First-principles data

When the (100) facet of half-Heusler YNiBi (F-43m, No. 216) (top layer Ni, then YBi and, on the other side, top layer YBi, then Ni) is calculated with r2SCAN, the mean surface energy is 1.21 J/m² and the mean tensile surface stress averaged over directions is 0.1 N/m.
We ran r2SCAN on the (001) facet of YSc2InO (P4/mmm, No. 123) (top layer YIn, then Sc2O and, on the other side, top layer Sc2O, then YIn) and found that its mean surface energy is 1.01 J/m² and its mean tensile surface stress averaged over directions is 2.1 N/m.
When the (110) facet of Sc2Co (I4/mcm, No. 140) (top layer 2 Sc, then Sc and, on the other side, top layer Sc, then 2 Co) is calculated with r2SCAN, the mean surface energy is 1.45 J/m² and the mean tensile surface stress averaged over directions is 1.0 N/m.
When the (101) facet of Ti3Ni4Sb4 (I-42m, No. 121) (top layer a half layer of Sb, then Ni) is calculated with r2SCAN, the mean surface energy is 1.62 J/m², the filled surface states above valence top is 0.24 eV, the empty surface states below conduction bottom is 0.38 eV and the mean tensile surface stress averaged over directions is 1.3 N/m.
When the (100) facet of Remeika phase La3Rh4Sn13 (top layer 2 Sn, then 2 Sn and LaRh4 and, on the other side, top layer La2Sn5, then 2 Sn) is calculated with r2SCAN, the mean surface energy is 0.89 J/m² and the mean tensile surface stress averaged over directions is 1.0 N/m.
We ran r2SCAN on the (01-11) facet of Mg2ZnSb2 (P3m1, No. 156) (top layer Sb, then Zn and, on the other side, top layer Sb, then Mg) and found that its mean surface energy is 0.47 J/m² and its mean tensile surface stress averaged over directions is 0.0 N/m.
We ran r2SCAN on the (01-12) facet of BiMg2MnO6 (R3, No. 146) (top layer 2 O, then Bi and, on the other side, top layer O, then O and Mg) and found that its mean surface energy is 0.88 J/m² and its mean tensile surface stress averaged over directions is 1.7 N/m.
When the (010) facet of Y3Ge7 (Cmmm, No. 65) (top layer Y, then Ge and, on the other side, top layer 2 Ge, then YGe) is calculated with r2SCAN, the mean surface energy is 0.88 J/m² and the mean tensile surface stress averaged over directions is 1.5 N/m.
We ran r2SCAN on the (0001) facet of GdAgSi (P-62m, No. 189) (top layer Gd3Si, then Ag3Si2 and, on the other side, top layer Ag3Si2, then Gd3Si) and found that its mean surface energy is 1.60 J/m² and its mean tensile surface stress averaged over directions is 1.0 N/m.
When the (001) facet of Ca5InAl2 (I4/mcm, No. 140) (top layer In, then 2 Ca and, on the other side, top layer 2 Ca, then CaAl2) is calculated with r2SCAN, the mean surface energy is 0.66 J/m² and the mean tensile surface stress averaged over directions is -0.4 N/m.
When the (10-10) facet of ScPd2Zn3 (P6/mmm, No. 191) (top layer Pd, then 2 Zn and, on the other side, top layer ScZn, then Pd) is calculated with r2SCAN, the mean surface energy is 1.36 J/m² and the mean tensile surface stress averaged over directions is 0.3 N/m.
We ran r2SCAN on the (100) facet of ordered W0.25Mo0.75 (Fm-3m, No. 225) (top layer 2 Mo, then WMo and, on the other side, top layer WMo, then 2 Mo) and found that its mean surface energy is 3.74 J/m² and its mean tensile surface stress averaged over directions is 2.5 N/m.
We ran r2SCAN on the (110) facet of Sr2CuGe2O7 (P-42_1m, No. 113) (top layer Sr, then 2 O and, on the other side, top layer GeO, then 2 O) and found that its mean surface energy is 0.89 J/m², its empty surface states below conduction bottom is 0.32 eV and its mean tensile surface stress averaged over directions is -0.6 N/m.
We ran r2SCAN on the (100) facet of MgAg2In (Fm-3m, No. 225) (top layer MgIn, then 2 Ag and, on the other side, top layer 2 Ag, then MgIn) and found that its mean surface energy is 1.00 J/m² and its mean tensile surface stress averaged over directions is 1.4 N/m.
When the (001) facet of ErFe2Ge2 (I4/mmm, No. 139) (top layer Er, then Ge and, on the other side, top layer Ge, then 2 Fe) is calculated with r2SCAN, the mean surface energy is 1.68 J/m² and the mean tensile surface stress averaged over directions is 0.1 N/m.
We ran r2SCAN on the (11-20) surface of Mn3FeSi4 (R3) (ending in Si over MnSi and, on the other side, ending in Si over FeSi) and found that its mean surface energy is 1.78 J/m² and its mean tensile surface stress averaged over directions is 1.2 N/m.